Calculated properties

At the r2SCAN level, Fe6AlGe (space group P4/mmm) shows a length of lattice vector a of 3.648 Å, a c lattice constant of 7.309 Å, a crystal density of 7.423 g cm⁻³ and an average nearest-neighbor distance of 2.579 Å.

According to r2SCAN, LaRh$_2$Pt$_3$ (space group Cmmm) has a length of lattice vector a of 5.326 Å, a cell length b of 9.380 Å, a c lattice constant of 4.351 Å, a crystal density of 14.21 g cm⁻³ and an average nearest-neighbor distance of 2.738 Å.

When BeS (ZnS type, F-43m) is measured, the density is 2.36 g/cm³. According to HSE06, wurtzite beryllium sulfide (space group P6$_3$mc) has a length of lattice vector a of 3.423 Å, a c lattice constant of 5.640 Å, a crystal density of 2.383 g cm⁻³, an average nearest-neighbor distance of 2.100 Å and an average distance d$_{avg}$ from S to the 4 nearest atoms of 2.103 Å.

At the r2SCAN level, Au$_2$AgZn (space group P4mm) shows a length of lattice vector a of 3.038 Å, a c lattice constant of 7.165 Å, a crystal density of 14.25 g cm⁻³ and an average nearest-neighbor distance of 2.736 Å.